Simulation summary

According to DFT (LDA), Se substituting for Cl in SrH4O2Cl2 (C2/c) (1 in 8) (remark: doubtful: it includes the strain energy of another functional's geometry) has an energy of substitution of 3.55 eV.

According to r²SCAN-L, the point defect Si_Al in L21 NbRu2Al (1 in 8) (remark: doubtful: it includes the strain energy of another functional's geometry) has an energy of substitution of 0.76 eV.

According to MS-PBEl, the point defect Pd_Cu in LaCuO3 (No. 74) (1 in 8) (remark: doubtful: it includes the strain energy of another functional's geometry) has an energy of substitution of -0.11 eV.

At the DFT-PBEsol level, the point defect Lu_Ca in orthorhombic calcium titanium oxide (1 in 8) shows an energy of substitution of -0.70 eV.

At the DFT-PBEsol level, the point defect Zn_Mn in hexagonal MnCoGe (No. 194) (1 in 12) shows an energy of substitution of 0.53 eV.

According to MACE-MPA-0 (machine-learned potential), the point defect As_S (site 4 of 6) in CdS (cadmium(II) sulfide) (No. 8) (1 in 24) has an energy of substitution of 1.44 eV.

At the DFT (LDA) level, the point defect W_As in KDP-type H6AsNO4 (1 in 4) (remark: doubtful: it includes the strain energy of another functional's geometry) shows an energy of substitution of -0.35 eV.

According to SevenNet-l3i5 (machine-learned potential), the point defect Se_O in HfZr3O (No. 166) (1 in 7) has an energy of substitution of 4.78 eV.

According to DFT (r2SCAN), the point defect Co_Cu in Cu3NbS3Se (No. 160) (1 in 12) has an energy of substitution of 0.24 eV.

At the DFT (LDA) level, the point defect P_Te in Rb4HfTe4 (No. 121) (1 in 16) (remark: doubtful: it includes the strain energy of another functional's geometry) shows an energy of substitution of 2.25 eV.

At the DFT-PBEsol level, the point defect Pb_In in Y4InSnC2 (No. 187) (1 in 4) (remark: doubtful) shows an energy of substitution of -0.56 eV.

According to optB88-vdW, the point defect Au_Ir in Y4RuIr (No. 15) (1 in 4) (remark: doubtful: it includes the strain energy of another functional's geometry) has an energy of substitution of 0.48 eV.

At the MACE-MPA-0 (machine-learned potential) level, the point defect Ga_Sn in V6SnGe (No. 200) (1 in 4) shows an energy of substitution of -0.81 eV.

According to hybrid DFT (HSE06), the point defect Pd_Cu in BaCu2Al3 (No. 191) (1 in 12) has an energy of substitution of -1.40 eV.

At the DFT (r2SCAN) level, Ge substituting for Si (site 2 of 3) in La2Pt3NiSi4 (C222) (1 in 12) shows an energy of substitution of 0.44 eV.

According to PBEsol+D3(BJ), the point defect Sn_Ga (site 1 of 4) in Ga4PSb3 (No. 160) (1 in 16) (remark: doubtful: it includes the strain energy of another functional's geometry) has an energy of substitution of 0.90 eV.